DFT results

Compound, Space group, Case, Method, Remark, Heat of solution of bulk osmium at the W-rich limit [eV], Heat of solution of bulk osmium at the C-rich limit [eV]
WC, P-6m2, "Os on W's site, rich limits set by the pure elements or spontaneous vacancies, ignoring other compounds", DFT (r2SCAN), not checked against measurements, 1.01, 0.55